Simulation summary

Q: What does DFT-r2SCAN give for Ti5Pt6Zn [Immm]?
A: The shortest Pt–Zn bond length is 2.73 Å and the shortest Ti–Pt bond length is 2.74 Å.

Q: What does DFT-r2SCAN give for Ba2 In3 Mg1 Pd4 [P-4m2]?
A: The n(In 5p) per atom summed over filled states is 2.3 and the occupied In 5p band center relative to the Fermi level is -2.32 eV.